Simulation summary

Crystal; Space group; Method; Result; experiment
Na2HgCdBr6; R3; r2SCAN+rVV10 shifted to the HSE06 gap; "real part of the refractive index at 589 nm with the electric field perpendicular to c 2.13; RI at 589 nm (along c) 2.14"; -
monoclinic PbCdCl₄; No. 12; r2SCAN+rVV10 shifted to the HSE06 gap; "refractive index at 589 nm nearly normal to the bc plane 1.95; nb(589 nm) 2.03; principal index of refraction at λ = 589 nm with vibration direction 7° from c 2.07"; -
orthorhombic Ag₃PS₄ (silver thiophosphate); No. 31; r2SCAN shifted to the HSE06 gap; "refractive index na at 589 nm 2.63; nb(589 nm) 2.64; RI at 589 nm (along c) 2.68"; -
C18H14ClNO3; P21; r2SCAN+rVV10 shifted to the HSE06 gap; "principal index of refraction at λ = 589 nm with vibration direction 41° from c 1.73; nb(589 nm) 1.85; n (λ = 589 nm, E at 44° to a) 1.86"; -
tetragonal Ba₂ZnSe₂F₂; No. 115; r2SCAN shifted to the HSE06 gap; "real part of the refractive index at 589 nm with the electric field perpendicular to c 2.29; RI at 589 nm (along c) 2.17"; -
monoclinic Pb₂UCl₈; No. 12; r2SCAN+rVV10 shifted to the HSE06 gap; "nb(589 nm) 1.87; principal index of refraction at λ = 589 nm with vibration direction 35° from c 1.91; n (λ = 589 nm, E at 16° to a) 1.96"; -
monoclinic Ho₂Te₄O₁₁; No. 15; r2SCAN shifted to the HSE06 gap; "principal index of refraction at λ = 589 nm with vibration direction 46° from c 2.00; nb(589 nm) 2.15; n (λ = 589 nm, E at 30° to a) 2.27"; -
monoclinic Na₂Cu(CO₃)(SO₄); No. 11; r2SCAN shifted to the HSE06 gap; "nb(589 nm) 1.48; refractive index at 589 nm nearly normal to the bc plane 1.57; principal index of refraction at λ = 589 nm with vibration direction 6° from c 1.68"; -
PbUO4; C2/c; r2SCAN shifted to the HSE06 gap; "principal index of refraction at λ = 589 nm with vibration direction 34° from c 2.19; nb(589 nm) 2.28; n (λ = 589 nm, E at 20° to a) 2.36"; -
monoclinic Fe₅Si₃O₁₂; No. 9; r2SCAN+U shifted to the HSE06 gap; "principal index of refraction at λ = 589 nm with vibration direction 3° from c 2.01; n (λ = 589 nm, E at 47° to a) 2.02; real part of the refractive index at 589 nm with the electric field 33° off the b axis 2.03"; -
monoclinic Na₄Ru(NO₂)₆·H₂O; No. 15; r2SCAN shifted to the HSE06 gap; "nb(589 nm) 1.82; n (λ = 589 nm, E at 37° to a) 1.82; principal index of refraction at λ = 589 nm with vibration direction 32° from c 1.91"; -
monoclinic NpO(AsO₄); No. 15; r2SCAN shifted to the HSE06 gap; "nb(589 nm) 1.86; n(589 nm) for E ⊥ bc 1.87; RI at 589 nm (along c) 2.04"; -
trigonal TlPdGaF₆; No. 149; r2SCAN shifted to the HSE06 gap; "real part of the refractive index at 589 nm with the electric field perpendicular to c 1.62; RI at 589 nm (along c) 1.60"; -
monoclinic TlCeI₄; No. 12; r2SCAN+rVV10 shifted to the HSE06 gap; "refractive index at 589 nm nearly normal to the bc plane 2.00; nb(589 nm) 2.04; principal index of refraction at λ = 589 nm with vibration direction 4° from c 2.11"; -
Bi2Te3; Fmm2; r2SCAN+rVV10 shifted to the HSE06 gap; "refractive index na at 589 nm 6.45; nb(589 nm) 6.61; RI at 589 nm (along c) 6.45"; "Bi2Te3 (R-3m): refractive index = 9.2; Bi2Te3 (phase not stated): refractive index = 9.2 (single crystal, in the basal plane, over 8-14 um wavelength)"
orthorhombic La₃CeO₄Cl₄; No. 25; r2SCAN+U shifted to the HSE06 gap; "refractive index na at 589 nm 1.96; nb(589 nm) 1.95; RI at 589 nm (along c) 1.92"; -